Task: estimate the PET-MAD-S 1.6 (machine-learned potential) result for triclinic Na₈Mo₂N₄SO₃ (#1) (remark: doubtful: the cell and its end members may not have kept one structure).
Answer: formation energy referenced to the P1̄ phases of Na₄MoN₂O₂ and Na₄MoN₂S₂ 17.84 meV per atom

Task: estimate the PET-MAD-S 1.6 (machine-learned potential) result for triclinic Na₄MoN₂SO (#1) (remark: doubtful: the cell and its end members may not have kept one structure).
Answer: formation energy referenced to the P1̄ phases of Na₄MoN₂O₂ and Na₄MoN₂S₂ 12.15 meV per atom